Simulation summary

cubic PtSnS (platinum tin sulfide) (P2₁3) by PBEsol -> mean electron effective mass 1.77 m_e
h-BN (P63/mmc), -4.5% biaxial strain in the (0001) plane by PBE+rVV10L -> mean electron effective mass 0.60 m_e
trigonal GeSi₅C₆ (P3m1) by PBE -> mean electron effective mass 0.46 m_e
cubic Ba₂ZnTeO₆ (Fm3̄m), -2% biaxial strain in the (001) plane by PBEsol -> mean electron effective mass 0.21 m_e
trigonal W₄SSe₇ (P3m1), -2% uniaxial strain along [11-20] by GFN1-xTB (tight binding) (remark: doubtful) -> mean electron effective mass 0.66 m_e
Li2NbBiO6 (R3) by PW91 -> mean electron effective mass 0.66 m_e
rhombohedral B₆N₅P (R3), -3.6% biaxial strain in the (0001) plane by GLLB-SC -> mean electron effective mass 0.41 m_e
cubic Ca₂ZrTiO₆ (calcium zirconium titanium oxide) (Fm3̄m) by SCAN -> mean electron effective mass 0.65 m_e
Bi2S3, sheet, on the lattice of Bi2Se3 by r2SCAN -> mean electron effective mass 0.16 m_e
wurtzite SiC, +0.75% shear strain between [1-100] and [0001] by PBE -> mean electron effective mass 0.36 m_e; vs experiment: unstrained SiC (alpha, wurtzite, P63mc): electron mass 0.6 m_e (300 K)
SnSi5C6 (P3m1) by PBE -> mean electron effective mass 0.45 m_e
trigonal HfZrS₂Se₂ (P3m1), +2.4% biaxial strain in the (0001) plane, other dimensions held by GLLB-SC -> mean electron effective mass 0.71 m_e
trigonal KZnLaH₆ (potassium zinc lanthanum hydride) (P3m1) by revPBE -> mean electron effective mass 0.63 m_e
HfS3 (P21/m), +1.5% biaxial strain in the (001) plane by PBE+D3(BJ) -> mean electron effective mass 0.66 m_e
trigonal InGaAlP₃ (indium gallium aluminum phosphide) (P3m1), +2.4% shear strain between [1-100] and [0001] by PBE -> mean electron effective mass 0.11 m_e
Ag2YInTe4 (I-4) by r2SCAN (remark: doubtful) -> mean electron effective mass 0.25 m_e